Computed values

orthorhombic ZrTi3Co4Ni4Zn4 [I222]
functional: r2SCAN meta-GGA
remark: doubtful: the cell and its end members may not have kept one structure
energy of mixing ΔE_mix (reference states: TiCoNiZn and ZrCoNiZn, both in space group I-4m2): 6.999 meV/atom